In-Zn-O in the amorphous phase (In:Zn at. ratio 2:1), O atom (bonded to 3 In and 1 Zn; 2.61 Å from the defect) at an O vacancy (charge +2; the missing O was bonded to 4 In; nearest metals In at 2.4 Å, In at 2.4 Å, In at 2.7 Å, In at 2.9 Å and Zn at 3.6 Å); HSE06 on r2SCAN geometries (remark: such values missed their lab check; a learned potential made the glass); quadrupole coupling C_Q of ¹⁷O 4.67 MHz
amorphous 1:4:1 indium-gallium-zinc oxide, O atom (bonded to 2 Ga and 1 Zn; 3.02 Å from the defect) at an O vacancy (charge 0; the missing O was bonded to 1 In and 2 Ga; nearest metals Ga at 1.8 Å, In at 1.8 Å, Ga at 2.6 Å, Ga at 3.3 Å and Ga at 3.3 Å); HSE06 on r2SCAN geometries (remark: such values missed their lab check; a learned potential made the glass); quadrupole coupling C_Q of ¹⁷O 4.55 MHz
amorphous InGaZnO4 of low density (5.24 g/cm³), O atom (neighbours Ga at 1.84 Å (which has 4 O), Zn at 1.99 Å (4 O), In at 2.11 Å (5 O), In at 2.61 Å (4 O); 3.28 Å from the defect) at an O vacancy with one H 2.6 Å away (charge -1; as H on metal; the missing O was bonded to 2 In and 2 Zn; the metals nearest to the vacant site are In at 1.6 Å, In at 2.0 Å, Zn at 2.2 Å, Zn at 2.3 Å and Ga at 3.4 Å); HSE06 on r2SCAN geometries (remark: such values missed their lab check; a learned potential made the glass; metals trap two of the electrons, and in HSE06 such forms are almost never as stable as charge +1); quadrupole coupling C_Q of ¹⁷O -3.33 MHz; field-gradient asymmetry η 0.65
Ga-Zn-O in the amorphous phase (Ga:Zn at. ratio 5:1), O atom (bonded to 2 Ga and 1 Zn; 3.61 Å from the defect) at interstitial H (charge -1; as a hydroxyl; nearest metals Zn at 2.5 Å, Ga at 2.5 Å, Ga at 2.6 Å, Ga at 2.6 Å and Ga at 2.8 Å); DFT (r2SCAN) (remark: such values missed their lab check; a learned potential made the glass; metals trap two of the electrons); quadrupole coupling C_Q of ¹⁷O 5.65 MHz; field-gradient asymmetry η 0.38
Ga-Zn-O in the amorphous phase (Ga:Zn at. ratio 1:2), O atom (bonded to 2 Ga and 1 Zn; 2.98 Å from the defect) at an O vacancy (charge 0; the missing O was bonded to 3 Ga and 1 Zn; nearest metals Ga at 1.6 Å, Ga at 1.7 Å, Ga at 2.1 Å, Zn at 2.4 Å and Ga at 3.1 Å); HSE06 on r2SCAN geometries (remark: such values missed their lab check; a learned potential made the glass); quadrupole coupling C_Q of ¹⁷O 6.34 MHz
amorphous 1:1:2 indium-gallium-zinc oxide, O atom (bonded to 1 In, 1 Ga and 2 Zn; 2.75 Å from the defect) at an O vacancy holding one H (charge -1; as H on metal; the missing O was bonded to 2 In and 2 Zn; nearest metals Zn at 1.9 Å, In at 2.1 Å, Zn at 2.7 Å, In at 3.0 Å and Ga at 3.2 Å); DFT (r2SCAN) (remark: such values missed their lab check; a learned potential made the glass; metals trap two of the electrons, and in HSE06 such forms are almost never as stable as charge +1); quadrupole coupling C_Q of ¹⁷O -1.23 MHz; field-gradient asymmetry η 0.45
In-Ga-O in the amorphous phase (In:Ga at. ratio 1:5), O atom (bonded to 3 Ga; to 1 In and 3 Ga without the defect; 2.95 Å from the defect) at an O vacancy with one H 4.1 Å away (charge +1; as H on metal; the missing O was bonded to 3 Ga; the metals nearest to the vacant site are Ga at 2.2 Å, Ga at 2.6 Å, Ga at 2.9 Å, Ga at 3.1 Å and Ga at 3.1 Å); DFT (r2SCAN) (remark: such values missed their lab check; a learned potential made the glass); quadrupole coupling C_Q of ¹⁷O 4.31 MHz; field-gradient asymmetry η 0.52
amorphous In-Ga-Zn oxide (In:Ga:Zn = 3:2:1), O atom (bonded to 3 In and 1 Zn; 3.43 Å from the defect) at an O vacancy (charge 0; the missing O was bonded to 4 In; nearest metals In at 1.7 Å, In at 2.1 Å, In at 2.1 Å, In at 2.3 Å and Ga at 3.3 Å); HSE06 on r2SCAN geometries (remark: such values missed their lab check; a learned potential made the glass); quadrupole coupling C_Q of ¹⁷O 1.18 MHz
amorphous 2:3:1 indium-gallium-zinc oxide, O atom (bonded to 1 In and 2 Ga; 3.42 Å from the defect) at interstitial H (charge +1; as a hydroxyl; nearest metals Ga at 2.5 Å, Ga at 2.6 Å, Ga at 2.6 Å, Zn at 2.7 Å and In at 2.8 Å); LAK on r2SCAN geometries (remark: such values missed their lab check; a learned potential made the glass); quadrupole coupling C_Q of ¹⁷O 4.20 MHz
In-Ga-O in the amorphous phase (In:Ga at. ratio 3:1), O atom (bonded to 4 In; 2.39 Å from the defect) at interstitial H (charge -1; as H on metal; nearest metals In at 2.0 Å, In at 2.1 Å, In at 2.1 Å, In at 2.4 Å and In at 4.0 Å); DFT (r2SCAN) (remark: such values missed their lab check; a learned potential made the glass; usually not the lowest form at this charge); quadrupole coupling C_Q of ¹⁷O -1.77 MHz; field-gradient asymmetry η 0.43
Ga-Zn-O in the amorphous phase (Ga:Zn at. ratio 1:1), O atom (bonded to 2 Ga and 2 Zn; 2.98 Å from the defect) at interstitial H (charge -1; as H on metal; nearest metals Zn at 1.6 Å, Zn at 1.7 Å, Ga at 3.2 Å, Ga at 3.2 Å and Ga at 3.5 Å); HSE06 on r2SCAN geometries (remark: such values missed their lab check; a learned potential made the glass; usually not the lowest form at this charge; includes a lasting rearrangement of the glass); quadrupole coupling C_Q of ¹⁷O -2.54 MHz
amorphous 3:1:1 indium-gallium-zinc oxide, O atom (bonded to 2 In and 1 Zn; 3.29 Å from the defect) at an O vacancy with one H 3.9 Å away (charge +1; as H on metal; the missing O was bonded to 1 In and 3 Zn; the metals nearest to the vacant site are Zn at 2.0 Å, Zn at 2.1 Å, Zn at 2.4 Å, In at 2.5 Å and In at 3.0 Å); LAK on r2SCAN geometries (remark: such values missed their lab check; a learned potential made the glass); quadrupole coupling C_Q of ¹⁷O 3.20 MHz
In-Zn-O in the amorphous phase (In:Zn at. ratio 1:1), O atom (bonded to 2 In and 2 Zn; 3.27 Å from the defect) (the higher in coupling of 2 such) at an O vacancy with one H 4.2 Å away (charge +1; as H on metal; the missing O was bonded to 3 In and 1 Zn; the metals nearest to the vacant site are In at 2.0 Å, In at 2.3 Å, In at 2.5 Å, Zn at 2.6 Å and Zn at 2.6 Å); HSE06 on r2SCAN geometries (remark: such values missed their lab check; a learned potential made the glass); quadrupole coupling C_Q of ¹⁷O 2.72 MHz
am-Ga₂O₃, O atom (bonded to 3 Ga; 2.88 Å from the defect) at an O vacancy holding two H (charge +2; as one H on metal and a hydroxyl; the missing O was bonded to 3 Ga; nearest metals Ga at 1.7 Å, Ga at 2.1 Å, Ga at 2.9 Å, Ga at 3.3 Å and Ga at 3.4 Å); LAK on r2SCAN geometries (remark: such values missed their lab check; a learned potential made the glass); quadrupole coupling C_Q of ¹⁷O 5.28 MHz
In-Ga-O in the amorphous phase (In:Ga at. ratio 1:1), O atom (bonded to 2 In and 1 Ga; 2.89 Å from the defect) at an O vacancy with one H 2.1 Å away (charge -1; as H on metal; the missing O was bonded to 3 Ga; the metals nearest to the vacant site are Ga at 1.7 Å, In at 1.7 Å, Ga at 2.7 Å, Ga at 3.3 Å and Ga at 3.4 Å); LAK on r2SCAN geometries (remark: such values missed their lab check; a learned potential made the glass; metals trap two of the electrons, and in HSE06 such forms are almost never as stable as charge +1; includes a lasting rearrangement of the glass); quadrupole coupling C_Q of ¹⁷O 5.09 MHz
Ga-Zn-O in the amorphous phase (Ga:Zn at. ratio 2:1), O atom (bonded to 3 Ga at 1.84 to 1.94 Å), pristine structure from quench run 4; HSE06 on r2SCAN geometries (remark: such values missed their lab check; a learned potential made the glass); quadrupole coupling C_Q of ¹⁷O 4.33 MHz